Computed values

Q: What does BLYP give for Ag2CoSn (space group P6_3/mmc, #194) (remark: doubtful)?
A: The maximum local spin moment is 0.000 μ_B.